Y6Ge3AsS2 (C2/m) | r²SCAN | interband imaginary permittivity ε″ at 0.5 eV: 26 | interband imaginary permittivity ε″ at 0.75 eV: 19 | interband imaginary permittivity ε″ at 1 eV: 15 | interband imaginary permittivity ε″ at 1.25 eV: 13 | interband imaginary permittivity ε″ at 1.5 eV: 11 | interband imaginary permittivity ε″ at 2 eV: 8.5